Compound & Symmetry & Case & Functional & Remark & Result \\
\hline
reaction Cu(acac)2* → Cu(CH3C(O)CHC(CH2)O)(acac)* + H* on Al-terminated θ-CuAl2(001) precovered with 2.7 CH3CH(CH2)CH3 per nm² & - & 1.83 nm² cell, acac: acetylacetonate & harmonic transition-state theory on r2SCAN+rVV10//rev-vdW-DF2 & the same calculation in rev-vdW-DF2 missed its lab check on clean surfaces' barriers; the surface itself rearranges; the search may have missed a lower arrangement of the layer; may be too fast, as any rise to the separated fragments isn't counted & log10 of the reactive uptake coefficient at 300 °C, excluding site blocking by the layer 0.0 \\
the aqueous equilibrium [Co(H2O)6]²⁺ + C4H5NO4²⁻ ⇌ [Co(C4H5NO4)(H2O)3] + 3 H2O & - & ligand, in any protonation state: iminodiacetate & r2SCAN-D4/SMD//B3LYP-D4 with 12 explicit outer waters & the same calculation in ωB97M-V/SMD missed its lab check; the method's mean absolute error on like measurements is 1.9 log units; a structure keeps a stray imaginary mode & log K for binding at 25 °C 14.7 \\
the gas-phase dissociative electron attachment e⁻ + SO2Cl2 → SO2Cl + Cl⁻ & - & - & r2SCAN-D4//ωB97X-D3(BJ) & not checked against measurements & thermochemical threshold Eth(0 K) -1.08 eV \\
gaseous RuMe(CO)2 & - & name: dicarbonyl(methyl)ruthenium & CCSD(T)//ωB97X-D3(BJ) & not checked against measurements & VIE 8.74 eV; adiabatic ionization energy 7.12 eV; vertical electron affinity (VEA) 1.92 eV; adiabatic electron affinity EA_ad 2.22 eV; vertical detachment energy (VDE) of the anion 2.43 eV \\
the second transition state in the aqueous cleavage of the Si-O bond of Si(OSiH3)3-OH (a cluster model of SiO2) by acetic acid & - & 3 further explicit waters, etchant at 1 mol/L, associative path; at this point: Si-O breaks & B3LYP-D4/C-PCM & - & internuclear distance of the scissile Si–O bond to the leaving group 2.305 Å; absolute value of the imaginary frequency 112 1/cm \\
B-tantalum pentoxide & - & sodium incorporated on the tantalum sublattice (Na_Ta) & r2SCAN meta-GGA & this charge state isn't settled & nearest-neighbour distance dNN of Na (neighbour: O), charge +4 2.20 Å; magnitude of the Na displacement from its lattice site for defect charge +4 0.95 Å; nearest-neighbour distance dNN of Na (neighbour: O), charge 0 2.15 Å; magnitude of the Na displacement from its lattice site for defect charge 0 0.18 Å; nearest-neighbour distance dNN of Na (neighbour: O), charge -1 2.16 Å; magnitude of the Na displacement from its lattice site for defect charge -1 0.26 Å \\
bare Pt(111) substrate & - & ordered monolayer of the thiol C18H38S (R-SH → RS* + ½ H2, R = octadecyl), grafting density 3.75 molecules/nm², 1 per simulation cell & rev-vdW-DF2 & - & total number of gauche linkages in the tails 0 per cell; mean number of surface anchoring bonds 3 per molecule; average S–Pt bond length (molecule–surface) 2.52 Å \\
low-density amorphous InGaZnO4 (4.75 g/cm³) & - & O atom (bonded to 2 In and 2 Zn; 3.75 Å from the defect) at interstitial H (charge -1; as a hydroxyl; nearest metals Ga at 2.4 Å, Zn at 2.6 Å, In at 2.8 Å, Zn at 3.3 Å and Zn at 3.4 Å) & r2SCAN meta-GGA & such values missed their lab check; a learned potential made the glass; metals trap two of the electrons, and in HSE06 such forms are almost never as stable as charge +1; includes a lasting rearrangement of the glass & C_Q(¹⁷O) 1.49 MHz; asymmetry ηQ of the quadrupole coupling tensor 0.74 \\
gas-phase dissociative ionization e⁻ + GeCl4(py) → GeCl3(py)⁺ + Cl + 2 e⁻ & - & py: pyridine & B2GP-PLYP-D3(BJ)//ωB97X-D3(BJ) & not checked against measurements & thermochemical threshold Eth(0 K) 9.02 eV \\
Ru(0001) fully covered with fcc-site H & - & surface Ru atom (bonded to 2 H and 9 Ru; level with the adsorbate-free surface's top heavy atom) beside reacted CF (turned into CHF (with H from the slab, on Ru)), coverage 0.99 × 10¹⁴ cm⁻² & RPBE ΔSCF on r2SCAN+rVV10 geometries & its lab check passed, but had no case like this; other products may be lower & binding energy of the Ru 3d5/2 photoemission line (zero at the Fermi level, calibrated using one measured line) 279.82 eV; Ru 3d5/2 chemical shift referenced to the substrate's own Ru 3d5/2 line -0.18 eV \\
amorphous In-Ga-Zn-O (In:Ga:Zn = 3:2:1) & - & O atom (bonded to 3 In and 1 Ga; 2.55 Å from the defect) at an O vacancy holding two H (charge +2; as one H on metal and a hydroxyl; the missing O was bonded to 2 In, 1 Ga and 1 Zn; nearest metals Ga at 1.9 Å, Zn at 2.4 Å, In at 2.7 Å, In at 3.0 Å and In at 3.7 Å) & LAK on r2SCAN geometries & such values missed their lab check; a learned potential made the glass & C_Q(¹⁷O) 2.12 MHz \\
IrH(PF3)2* dissociation into IrH(PF3)* and PF3* on the Al/Ir-terminated IrAl(110) surface & - & - & harmonic transition-state theory on optB88-vdW//rev-vdW-DF2 & the same calculation in rev-vdW-DF2 missed its lab check on barriers; only an estimate, as no saddle converged & log10 k_fwd (s⁻¹) at 200 °C 2.8; log10 k_fwd (s⁻¹) at 300 °C 4.5; log10 k_fwd (s⁻¹) at 400 °C 5.7; log10 of the backward rate constant in site⁻¹ s⁻¹ at 300 °C and unit coverages 0.9 \\
orthorhombic hafnium oxide (HfO2) & Pca21, #29 & hafnium vacancy next to titanium incorporated on the hafnium sublattice (V_Hf–Ti_Hf), lowest-energy structure on the migration pathway & r2SCAN meta-GGA & a rival form or path lies close; an unsure charge correction; not checked against measurements & relaxation volume for q = -4, EF at the VBM 7.7 Å3; relaxation volume for q = -4, EF at the CBM 0.6 Å3 \\
Zr(NMe2)4 adsorbed on a free monolayer of MoS2, with one top S in 16 missing & - & adsorbed without dissociation, 0.72/nm² & r2SCAN+rVV10 & not checked against measurements; the gap nearly closes, so it's sensitive to the cell and method; a bond of the surface opens & ΔE_ads (negative means binding) -0.91 eV \\
amorphous In-Ga-Zn-O (In:Ga:Zn = 2:1:1) & - & O atom (bonded to 3 In; 3.58 Å from the defect) at an O vacancy holding one H (charge -1; as H on metal; the missing O was bonded to 1 In, 1 Ga and 1 Zn; nearest metals In at 2.2 Å, In at 2.6 Å, Ga at 3.3 Å, Zn at 3.6 Å and Ga at 3.8 Å) & r2SCAN meta-GGA & such values missed their lab check; a learned potential made the glass; it may ionize in a larger cell; metals trap two of the electrons, and in HSE06 such forms are almost never as stable as charge +1; includes a lasting rearrangement of the glass & C_Q(¹⁷O) 5.93 MHz; asymmetry ηQ of the quadrupole coupling tensor 0.03 \\
SiHBr2 adsorbed on Si-terminated C49-TiSi2(021) (axes a < c < b) & - & - & rev-vdW-DF2 & this method missed its lab check & formation energy (gas-phase references: HBr, SiH4, H2) -2.56 eV \\
a free-standing (001) film of 6 cation layers cut from polar orthorhombic (Pca21) ZrO2 & - & polar axis c, 1×2 cell, with 1 × (F⁻ added on the positive face and O replaced by F on the negative face) per 53 Å² cell & HSE06 on r2SCAN+rVV10 geometries & this method missed its lab check; the k-mesh can miss a band edge & ionization energy from the bulk VBM at the positive polar surface 9.04 eV; ionisation energy I from bulk Ev at the surface with negative bound charge 8.52 eV \\
CoCp(CO)2 adsorbed on α-cristobalite SiO2(101) with 2.4 OSiMe3 and 2.4 OH per nm² & - & adsorbed without dissociation, 0.61/nm² & ωB97M-V//r2SCAN+rVV10 & not checked against measurements; one of several forms of this termination & ΔE_ads (negative means binding) -0.66 eV \\
amorphous indium-gallium oxide (1:1 In:Ga) & - & In atom (bonded to 6 O; 3.53 Å from the defect) (the higher in coupling of 2 such) at interstitial H (charge -1; as H on metal; nearest metals Ga at 1.6 Å, In at 1.8 Å, Ga at 3.3 Å, In at 3.3 Å and In at 3.5 Å) & LAK on r2SCAN geometries & such values missed their lab check, which had only other elements; a learned potential made the glass; usually not the lowest form at this charge; includes a lasting rearrangement of the glass & ¹¹⁵In C_Q 78 MHz \\
clean molybdenum (110) surface & - & Mo(CO)6 adsorbed on a full inhibitor layer of butylamine (bound by BuNH2 → C4H10N* + ½ H2; 5.9 per nm²), supercell area of 1.54 nm² & optB88-vdW//r2SCAN+rVV10 & not checked against measurements & adsorption energy for molecular (undissociated) adsorption, negative if favourable -0.50 eV \\
reaction SiCl* → Cl* + Si* on Si-terminated ZrSi2(021) (axes c < a < b) & - & - & harmonic transition-state theory on rev-vdW-DF2 & this method missed its lab check on barriers & log10 k_fwd (s⁻¹) at 200 °C 5.8; log10 k_fwd (s⁻¹) at 300 °C 7.0; log10 k_fwd (s⁻¹) at 400 °C 7.8; log10 of the backward rate constant in site⁻¹ s⁻¹ at 300 °C and unit coverages 3.8 \\
an adlayer of atomic N on N-terminated ε-TaN(10-11) & - & 1.12 nm² cell & rev-vdW-DF2 & not checked against measurements & ΔEf per adsorbate at 0.9 nm^-2 vs. N2(g), mean -1.55 eV; ΔEf per adsorbate at 3.6 nm^-2 vs. N2(g), mean -1.49 eV; ΔEf per adsorbate at 4.5 nm^-2 vs. N2(g), mean -1.16 eV \\
gas-phase reaction TiCl3(OPh) → TiCl3 + OPh & - & - & ωB97M(2)//PBE0-D3(BJ) & not checked against measurements & ΔH_diss(298 K) of the bond 328.9 kJ mol⁻¹ \\
interface between two Si-terminated fluorite CoSi2(111) slabs with 8.2 interfacial N atoms per nm² & - & bottom-up stacking order, aligned close-packed rows, the two electrodes twinned with respect to each other & GGA-PBEsol & the same calculation in r2SCAN missed its lab check; an idealized interface; a lower structure may exist & W_sep (weakest cleavage plane) 2.24 J/m2 \\